With EAM (force field), we obtain for L10 NiFe (P4/mmm) (+0.5% biaxial strain in the (001) plane) an energy relative to the unstrained cell of 0.201 meV/atom and a mean in-plane stress, positive in tension of 0.549 GPa.

With SevenNet-l3i5 (machine-learned potential), we obtain for monoclinic titanium niobium oxide (Ti<sub>3</sub>NbO<sub>8</sub>) (P2/m) (+1.5% (100) biaxial strain) an energy relative to the unstrained cell of 3.893 meV/atom and a mean in-plane stress, positive in tension of 3.747 GPa.

With bond-order (force field), we obtain for rhombohedral cadmium zinc telluride (CdZnTe<sub>2</sub>) (R3m) (-2.4% (0001) biaxial strain) an energy relative to the unstrained cell of 7.298 meV/atom and a mean in-plane stress, positive in tension of -1.707 GPa.

With PET-OMAD-S+D3(BJ) (machine-learned potential), we obtain for 2H-SnS<sub>2</sub> (P-3m1) (+1% (0001) biaxial strain) an energy relative to the unstrained cell of 1.899 meV/atom and a mean in-plane stress, positive in tension of 1.402 GPa.

Calculations on rhombohedral indium gallium aluminum phosphide (InGa<sub>4</sub>AlP<sub>6</sub>) (R3) (-1% (0001) biaxial strain) with r²SCAN+D3(BJ) yield an energy relative to the unstrained cell of 2.758 meV/atom and a mean in-plane stress, positive in tension of -2.115 GPa.

With PET-OMat-S (machine-learned potential), we obtain for corundum-type Ti<sub>2</sub>O<sub>3</sub> (uniaxial strain ε = +0.5% along [11-20]) an energy relative to the unstrained cell of 0.154 meV/atom and a uniaxial stress, positive in tension of 0.923 GPa.

With r²SCAN, we obtain for B1 AlN (-3% (110) biaxial strain) an energy relative to the unstrained cell of 36.19 meV/atom and a mean in-plane stress, positive in tension of -24.08 GPa.

With PBE, we obtain for rhombohedral intermetallic HgIn (R-3m) (under biaxial strain of -2.25% in the (0001) plane, other dimensions fixed) (remark: doubtful) an energy relative to the unstrained cell of 5.227 meV/atom.

With SevenNet-0 (machine-learned potential), we obtain for orthorhombic iron cobalt fluoride (FeCoF<sub>4</sub>) (Cmmm) (uniaxial strain ε = -2.4% along [010]) an energy relative to the unstrained cell of 2.202 meV/atom and a uniaxial stress, positive in tension of -2.394 GPa.

With GFN1-xTB (tight binding), we obtain for ScGa3O6 (Cm) (+2.4% biaxial strain in the (001) plane) an energy relative to the unstrained cell of 8.703 meV/atom and a mean in-plane stress, positive in tension of 5.470 GPa.

With RPBE, we obtain for Ta2O5 (Cmmm) (-1% biaxial strain in the (100) plane) an energy relative to the unstrained cell of 4.411 meV/atom and a mean in-plane stress, positive in tension of -4.934 GPa.

Calculations on Fe3Pt2Co3 (P-4m2) (+1% biaxial strain in the (001) plane, other dimensions held) with PBE (remark: doubtful) yield an energy relative to the unstrained cell of 2.935 meV/atom.

With PBE, we obtain for Hf3V2N5 (R-3m) (+3% uniaxial strain along [0001]) an energy relative to the unstrained cell of 6.565 meV/atom, a uniaxial stress, positive in tension of 7.796 GPa and a spin polarisation near the Fermi level of 12.98 %.

Calculations on trigonal intermetallic Au<sub>3</sub>Pd<sub>2</sub>Cu<sub>2</sub>Al<sub>2</sub> (P3m1) (uniaxial strain ε = -0.75% along [0001]) with EAM (force field) yield an energy relative to the unstrained cell of 0.364 meV/atom and a uniaxial stress, positive in tension of -0.998 GPa.

With CHGNet 0.3.0 (machine-learned potential), we obtain for tetragonal intermetallic IrCoAl<sub>2</sub> (P4/mmm) (uniaxial strain ε = +1.2% along [001]) an energy relative to the unstrained cell of 0.175 meV/atom and a uniaxial stress, positive in tension of 0.492 GPa.

With PBEsol, we obtain for TlGaPAs (Pmm2) (+2% uniaxial strain along [001]) an energy relative to the unstrained cell of 1.822 meV/atom and a uniaxial stress, positive in tension of 1.236 GPa.

With SevenNet-0 (machine-learned potential), we obtain for orthorhombic hafnium cobalt nickel silicide (Hf<sub>3</sub>CoNiSi<sub>3</sub>) (Amm2) (-1.6% (001) biaxial strain) an energy relative to the unstrained cell of 4.094 meV/atom and a mean in-plane stress, positive in tension of -2.715 GPa.

Calculations on monoclinic Si<sub>4</sub>Ge<sub>3</sub>Sn (Pm) (under biaxial strain of +1.5% in the (100) plane, other dimensions fixed) with PBE yield an energy relative to the unstrained cell of 5.413 meV/atom and a mean in-plane stress, positive in tension of 2.488 GPa.

With PBEsol, we obtain for cubic Na<sub>3</sub>PS<sub>4</sub> ([111] axis strained by +4.5%, remaining dimensions unchanged) an energy relative to the unstrained cell of 2.517 meV/atom and a uniaxial stress, positive in tension of 1.151 GPa.

Calculations on trigonal WMoS<sub>3</sub>Te (P3m1) (under biaxial strain of +1.6% in the (0001) plane, other dimensions fixed) with PBE+D3(BJ) yield an energy relative to the unstrained cell of 7.276 meV/atom and a mean in-plane stress, positive in tension of 3.893 GPa.

Calculations on tetragonal strontium titanium ruthenium oxide (Sr<sub>2</sub>TiRuO<sub>6</sub>) (P4/mmm) (+1.2% (100) biaxial strain) with PBEsol (remark: doubtful) yield an energy relative to the unstrained cell of 3.305 meV/atom and a mean in-plane stress, positive in tension of 3.901 GPa.

With PET-OMat-S (machine-learned potential), we obtain for wurtzite GaN (-1.5% (0001) biaxial strain) an energy relative to the unstrained cell of 6.851 meV/atom and a mean in-plane stress, positive in tension of -6.329 GPa.

Calculations on thortveitite-type In<sub>2</sub>Ge<sub>2</sub>O<sub>7</sub> ([001] axis strained by +1%, remaining dimensions unchanged) with PBEsol yield an energy relative to the unstrained cell of 0.815 meV/atom and a uniaxial stress, positive in tension of 2.033 GPa.

With SevenNet-l3i5 (machine-learned potential), we obtain for MnCoB8 (P2/m) (+3% biaxial strain in the (001) plane, other dimensions held) an energy relative to the unstrained cell of 19.24 meV/atom and a mean in-plane stress, positive in tension of 13.80 GPa.

With GFN1-xTB (tight binding), we obtain for monoclinic Ga<sub>3</sub>AlP<sub>2</sub>As<sub>2</sub> (Pm) (-1.6% (001) biaxial strain) an energy relative to the unstrained cell of 4.281 meV/atom and a mean in-plane stress, positive in tension of -2.008 GPa.

Calculations on a 2D form of MnPTe<sub>3</sub> (biaxially strained in plane by -1.5%) with SevenNet-0 (machine-learned potential) yield an energy relative to the unstrained cell of 1.880 meV/atom and a mean in-plane stress, positive in tension of -0.516 N/m.

With rigid-ion Morse (force field), we obtain for SnGeSi6O16 (C2) (+2% biaxial strain in the (010) plane, other dimensions held) an energy relative to the unstrained cell of 0.943 meV/atom and a mean in-plane stress, positive in tension of 0.483 GPa.

With PBE, we obtain for orthorhombic magnesium zinc oxide (MgZn<sub>2</sub>O<sub>3</sub>) (Cmc2<sub>1</sub>) (-3% (001) biaxial strain) an energy relative to the unstrained cell of 15.27 meV/atom and a mean in-plane stress, positive in tension of -6.659 GPa.

Calculations on trigonal GaAlAsSb (P3m1) (-0.8% (0001) biaxial strain) with PBE yield an energy relative to the unstrained cell of 1.482 meV/atom and a mean in-plane stress, positive in tension of -1.077 GPa.

With PBE+D3(BJ), we obtain for monoclinic SnSSe (Cm) (-1.2% (100) biaxial strain) an energy relative to the unstrained cell of 1.740 meV/atom and a mean in-plane stress, positive in tension of -0.962 GPa.

Calculations on orthorhombic BiSbO<sub>4</sub> (Cmmm) ([001] axis strained by +2.4%, remaining dimensions unchanged) with CHGNet 0.3.0 (machine-learned potential) yield an energy relative to the unstrained cell of 5.675 meV/atom and a uniaxial stress, positive in tension of 5.146 GPa.

Calculations on rhombohedral Ti<sub>2</sub>CSi (R-3m) (+0.75% (10-10) biaxial strain) with MACE-MPA-0 (machine-learned potential) yield an energy relative to the unstrained cell of 1.142 meV/atom and a mean in-plane stress, positive in tension of 1.852 GPa.